amorphous Si3N4 with 4.3×10¹⁴ cm⁻² NH2 and 4.3×10¹⁴ cm⁻² NH, reaction N-H* + MoO2Cl2 → N-MoO2Cl* + HCl at a full inhibitor layer of 1,2,4-triazole (bound by triazole + NH2* → C2H2N3* + NH3; 3.4 per nm²), 1.16 nm² supercell
functional: r2SCAN+rVV10
remark: not checked against measurements; its edge-sharing tetrahedra may be unusually reactive; one patch of a glass that a learned potential made; the slab has a lower form
ΔETS (vs. separated reactants): 0.45 eV
Ea from the adsorbed state: 1.72 eV

a-SiO2 with a surface OH coverage of 4.1 per nm², reaction O-H* + ZrCl4 → O-ZrCl3* + HCl at a full inhibitor layer of (dimethylamino)trimethylsilane (bound by SiMe3(NMe2) + H* → SiC3H9* + C2H7N; 2.8 per nm²), less one molecule per cell,, 1.45 nm² supercell
functional: optB88-vdW//r2SCAN+rVV10
remark: not checked against measurements; one patch of a glass that a learned potential made; the slab has a lower form
ΔETS (vs. separated reactants): -0.36 eV
Ea from the adsorbed state: 0.62 eV
shift of the transition-state energy by the inhibitor, inhibited less uninhibited surface, each at its best site: 0.32 eV
energy of the adsorbed products relative to the separated reactants: -0.67 eV
net reaction energy with reactants and products at infinite separation: -0.18 eV

pristine Ru(0001), reaction RuCpEt(CO)2 → C9H9O2Ru* + H* (by C-H scission; RuCpEt(CO)2 = dicarbonyl(cyclopentadienyl)(ethyl)ruthenium) at a full inhibitor layer of acetylacetone (enol) (bound by Hacac → C5H7O2* + ½ H2; 2.5 per nm²), less one molecule per cell,, 1.57 nm² supercell
functional: rev-vdW-DF2//r2SCAN+rVV10
remark: not checked against measurements
ΔETS (vs. separated reactants): -0.31 eV
Ea from the adsorbed state: 0.43 eV
shift of the transition-state energy by the inhibitor, inhibited less uninhibited surface, each at its best site: 2.21 eV
energy of the adsorbed products relative to the separated reactants: -0.77 eV

a-Al2O3 with a surface OH coverage of 7.2 per nm², reaction O-H* + MoO2Cl2 → O-MoO2Cl* + HCl at a full inhibitor layer of CF3COOH (bound by CF3COOH + OH* → C2O2F3* + H2O; 3.6 per nm²), less one molecule per cell,, 1.11 nm² supercell
functional: ωB97M-V//r2SCAN+rVV10
remark: not checked against measurements; one patch of a glass that a learned potential made; the slab has a lower form
ΔETS (vs. separated reactants): -0.37 eV
Ea from the adsorbed state: 0.76 eV
energy of the adsorbed products relative to the separated reactants: -0.85 eV
net reaction energy with reactants and products at infinite separation: -0.41 eV

pristine W(110), reaction HfCl4 → HfCl3* + Cl* at a full inhibitor layer of ethanol (bound by EtOH → C2H5O* + ½ H2; 6.7 per nm²), 1.48 nm² supercell
functional: optB88-vdW//r2SCAN+rVV10
remark: not checked against measurements; includes a rearrangement of the surface; the inhibitors move aside, over an unknown barrier; the top may be a constrained point on the way into the layer
ΔETS (vs. separated reactants): 0.82 eV
shift of the transition-state energy by the inhibitor, inhibited less uninhibited surface, each at its best site: 3.26 eV